| Formula | Symmetry | Method | Remark | Result |
|---|---|---|---|---|
| Y₄Mg₃Cu₂ | C2/m | r²SCAN | - | interband part of Im ε(ω) at a photon energy of 0.5 eV 61; interband part of Im ε(ω) at a photon energy of 0.75 eV 51; interband part of Im ε(ω) at a photon energy of 1 eV 38; interband part of Im ε(ω) at a photon energy of 1.25 eV 30; interband part of Im ε(ω) at a photon energy of 1.5 eV 23; interband part of Im ε(ω) at a photon energy of 2 eV 16 |
| Zr6IrN4 | Cmcm | r²SCAN | - | volume per atom 14.3 Å³ per atom |
| RhPt₉Sn₂ | P4/mmm | r²SCAN | - | elastic shear modulus 60.0 GPa; Young's modulus E 166 GPa; Poisson's ratio σ 0.38; volumetric mass density 18.2 g/cm3; bulk modulus (K) 229 GPa; universal anisotropy index A^U 0.26 |
| Ni₁₂Ge₃Sb | P4/mmm | r²SCAN | - | E_form -0.20 eV atom⁻¹ |
| K₃Ag₃As₂ | R3̄m | r²SCAN+rVV10 | - | m_e* in the ab plane 0.20 m₀; electron mass parallel to the c-axis 2.2 m₀ |
| Ni4Sb3Se5 | R3 | r²SCAN | metallic, and in good metals electrons carry most of the heat | bulk/shear modulus ratio 1.92; longitudinal speed of sound 4.69 km/s; speed of sound (transverse waves) 2.60 km/s; Debye-averaged speed of sound 2.89 km/s; Debye temperature T_D 326 K; lower limit of lattice thermal conductivity 0.79 W/m-K |
| Co₄Ni₁₅Ga | P4/mmm | r²SCAN | - | spontaneous magnetization 0.98 T; DOS spin polarization at E_F -69 % |
| Sc₂Ti₂Ge₂C | I4/mmm | r²SCAN | - | C_abs/V of a small sphere in water (400–700 nm) 13 μm²/μm³; C_abs/V of a small sphere in water (700–1350 nm) 4.8 μm²/μm³ |